Computed values

According to r2SCAN meta-GGA, Hf14Ge3N12 [P-6m2, hexagonal] has a formation enthalpy of -1.6 eV/atom.
At the a search for hops corrected in HSE06 (with a learned potential, which alone relaxed some or all structures) level, GaScSiO5 [Pnma, orthorhombic] (ion: H, by: interstitial, directions: 1) shows a HSE06 migration barrier of interstitial H along the lowest-energy path of 0.2 eV.